DFT results

1. BaZnOTe in Cmcm: HSEsol formation enthalpy -1.73 eV atom⁻¹
2. PbOs2O6 in R32: r2SCAN linear response, Monte Carlo antiferromagnetic ordering temperature T_N from linear-response exchange parameters 782 K
3. AsP in P2_13: DFT-r2SCAN volume per atom 21.8 Å³ per atom
4. RbCd4As3 in P4/mmm: r2SCAN+rVV10 formation enthalpy -0.33 eV atom⁻¹